First-principles data

HSE06 run on barium strontium aluminum oxide BaSrAl₄O₈ (space group P1) finished: energy of formation = -3.20 eV/atom